Calculated properties

r2SCAN run on LaFe2Al10 [Cmcm] finished: mean Fe spin magnetic moment including the spin polarization it induces = 0.75 μB
r2SCAN+U run on Na4NiF6 [R-3c] finished: mean Ni spin magnetic moment including the spin polarization it induces = 2 μB
r2SCAN run on Rb3AgMn2Br9 [P-3m1] finished: mean Mn spin magnetic moment including the spin polarization it induces = 4.49 μB
r2SCAN run on Na3Fe2Cl8 [C2/m] finished: mean Fe spin magnetic moment including the spin polarization it induces = 4.49 μB
r2SCAN run on NiAs-type titanium(II) selenide finished: mean Ti spin magnetic moment including the spin polarization it induces = 1.23 μB
r2SCAN+U run on NaEuPO4 [Cmcm] finished: mean Eu spin magnetic moment including the spin polarization it induces = 6.99 μB
r2SCAN+U run on InGaVF6 [P312] finished: mean V spin magnetic moment including the spin polarization it induces = 3 μB
r2SCAN run on Ruddlesden-Popper distrontium iridium tetroxide finished: mean Ir spin magnetic moment including the spin polarization it induces = 0.97 μB
r2SCAN run on V5CrFe2 [I4/mmm] finished: mean Cr spin magnetic moment including the spin polarization it induces = 1.67 μB, mean Fe spin magnetic moment including the spin polarization it induces = 1.94 μB
r2SCAN run on ZrVAt6 [P-31m] finished: mean V spin magnetic moment including the spin polarization it induces = 2.9 μB
r2SCAN+U+rVV10 run on Cs2Hg2NiBr8 [P-1] finished: mean Ni spin magnetic moment including the spin polarization it induces = 2 μB
r2SCAN run on CuCrTaO6 [P42nm] finished: mean Cu spin magnetic moment including the spin polarization it induces = 1.61 μB, mean Cr spin magnetic moment including the spin polarization it induces = 1.62 μB
r2SCAN run on Ca2YMg3 [P4/mmm] finished: mean Y spin magnetic moment including the spin polarization it induces = 0.32 μB
r2SCAN run on CrV3O10 [P-4m2] finished: mean Cr spin magnetic moment including the spin polarization it induces = 1 μB
r2SCAN run on NaRuO2 [C2/m] finished: mean Ru spin magnetic moment including the spin polarization it induces = 1 μB
r2SCAN run on CH6MnN10 [P2_1/c] finished: mean Mn spin magnetic moment including the spin polarization it induces = 4.92 μB
r2SCAN+rVV10 run on C4H4BrCuO4PS [P2_1/c] finished: mean Cu spin magnetic moment including the spin polarization it induces = 1 μB
r2SCAN+U run on LiMoF6 [C2/m] finished: mean Mo spin magnetic moment including the spin polarization it induces = 1 μB
r2SCAN run on YZrIrO6 [P-31c] finished: mean Ir spin magnetic moment including the spin polarization it induces = 1.93 μB
r2SCAN+U run on ZnMn3O7 [R-3] finished: mean Mn spin magnetic moment including the spin polarization it induces = 3 μB
r2SCAN run on thiospinel CuTi2S4 [Fd-3m] finished: mean Ti spin magnetic moment including the spin polarization it induces = 0.37 μB
r2SCAN run on La2MgIrO6 [R-3] finished: mean Ir spin magnetic moment including the spin polarization it induces = 0.99 μB
r2SCAN run on alpha-copper(II) diphosphate finished: mean Cu spin magnetic moment including the spin polarization it induces = 1 μB
r2SCAN run on Mg2CrV3S8 [R-3m] finished: mean Cr spin magnetic moment including the spin polarization it induces = 3 μB, mean V spin magnetic moment including the spin polarization it induces = 2 μB